DFT results

r2SCAN meta-GGA run on Hf2IrIn [P4/mmm] finished: electrons per atom (filled shells, Hf 5d) = 3.1, band centre from the Fermi level (filled shells, Hf 5d) = -2.52 eV, electrons per atom (filled shells, Ir 5d) = 7.8, band centre from the Fermi level (filled shells, Ir 5d) = -3.58 eV, electrons per atom (filled shells, In 5s) = 1.0, band centre from the Fermi level (filled shells, In 5s) = -6.22 eV
r2SCAN meta-GGA run on Ru2Pt [I4/mmm] finished: electrons per atom (filled shells, Ru 4d) = 7.1, band centre from the Fermi level (filled shells, Ru 4d) = -3.21 eV, electrons per atom (filled shells, Pt 5d) = 8.8, band centre from the Fermi level (filled shells, Pt 5d) = -3.98 eV
r2SCAN meta-GGA run on Sc3PtGa2AlGe2 [Amm2] finished: electrons per atom (filled shells, Ga 4p) = 2.4, band centre from the Fermi level (filled shells, Ga 4p) = -4.34 eV, electrons per atom (filled shells, Al 3p) = 2.3, band centre from the Fermi level (filled shells, Al 3p) = -4.61 eV, electrons per atom (filled shells, Ge 4s) = 1.3, band centre from the Fermi level (filled shells, Ge 4s) = -9.62 eV
r2SCAN meta-GGA run on TiNbB2 [Amm2] finished: electrons per atom (filled shells, Ti 3d) = 2.8, band centre from the Fermi level (filled shells, Ti 3d) = -1.86 eV, electrons per atom (filled shells, Nb 4d) = 4.1, band centre from the Fermi level (filled shells, Nb 4d) = -2.55 eV, electrons per atom (filled shells, B 2p) = 2.6, band centre from the Fermi level (filled shells, B 2p) = -3.67 eV
r2SCAN+rVV10 run on PdAuBi4 [I4/mcm] finished: electrons per atom (filled shells, Bi 6p) = 3.1, band centre from the Fermi level (filled shells, Bi 6p) = -3.14 eV
r2SCAN meta-GGA run on BaYMg2Au4 [R-3m] finished: electrons per atom (filled shells, Ba 5p) = 6.0, band centre from the Fermi level (filled shells, Ba 5p) = -13.92 eV, electrons per atom (filled shells, Y 4d) = 2.4, band centre from the Fermi level (filled shells, Y 4d) = -2.83 eV, electrons per atom (filled shells, Au 5d) = 9.8, band centre from the Fermi level (filled shells, Au 5d) = -4.94 eV
r2SCAN meta-GGA run on orthorhombic perovskite PrInO3 finished: electrons per atom (filled shells, Pr 5d) = 1.2, band centre from the valence band top (filled shells, Pr 5d) = -2.20 eV, electrons per atom (filled shells, In 5s) = 0.5, band centre from the valence band top (filled shells, In 5s) = -4.78 eV, electrons per atom (filled shells, In 5p) = 0.7, band centre from the valence band top (filled shells, In 5p) = -2.75 eV
r2SCAN meta-GGA run on Y5In4 [P63/mcm] finished: electrons per atom (filled shells, Y 4d) = 2.0, band centre from the Fermi level (filled shells, Y 4d) = -1.62 eV, electrons per atom (filled shells, In 5s) = 1.2, band centre from the Fermi level (filled shells, In 5s) = -5.57 eV, electrons per atom (filled shells, In 5p) = 2.3, band centre from the Fermi level (filled shells, In 5p) = -1.70 eV
r2SCAN+U run on ZnFe5O8 [I-4m2] finished: electrons per atom (filled shells, Zn 3d) = 9.9, band centre from the valence band top (filled shells, Zn 3d) = -6.14 eV, electrons per atom (filled shells, Fe 3d) = 5.8, band centre from the valence band top (filled shells, Fe 3d) = -6.49 eV, electrons per atom (filled shells, O 2p) = 5.2, band centre from the valence band top (filled shells, O 2p) = -4.52 eV
r2SCAN meta-GGA run on ordered Ta1.5Nb1.5Pd [C2/m] finished: electrons per atom (filled shells, Ta 5d) = 3.9, band centre from the Fermi level (filled shells, Ta 5d) = -2.14 eV, electrons per atom (filled shells, Nb 4d) = 4.3, band centre from the Fermi level (filled shells, Nb 4d) = -2.13 eV, electrons per atom (filled shells, Pd 4d) = 9.1, band centre from the Fermi level (filled shells, Pd 4d) = -3.94 eV
r2SCAN meta-GGA run on Ti8Ta2Nb [C2/m] finished: electrons per atom (filled shells, Ti 3d) = 2.9, band centre from the Fermi level (filled shells, Ti 3d) = -1.23 eV, electrons per atom (filled shells, Ta 5d) = 4.2, band centre from the Fermi level (filled shells, Ta 5d) = -1.51 eV, electrons per atom (filled shells, Nb 4d) = 4.5, band centre from the Fermi level (filled shells, Nb 4d) = -1.59 eV
r2SCAN+rVV10 run on SnAsN [P21/c] finished: electrons per atom (filled shells, As 4p) = 3.5, band centre from the Fermi level (filled shells, As 4p) = -2.92 eV, electrons per atom (filled shells, N 2p) = 3.0, band centre from the Fermi level (filled shells, N 2p) = -7.53 eV